WC-type MoN (P-6m2): calculated and measured properties

Lattice constant c: calculated: DFT-PBE 2.852 Å; DFT-r2SCAN 2.842 Å; r2SCAN+D3(BJ) 2.838 Å; DFT-PBEsol 2.825 Å; PBE+D3(BJ) 2.834 Å | expt.: 2.8 Å (Bh (WC type)); 2.804 Å (WC type); 2.81 Å (Bh)
Lattice constant a: calculated: r2SCAN+D3(BJ) 2.855 Å; DFT-PBE 2.873 Å; DFT-PBEsol 2.844 Å; DFT-r2SCAN 2.862 Å; PBE+D3(BJ) 2.845 Å | expt.: 2.87 Å (Bh); 2.86 Å (Bh (WC type))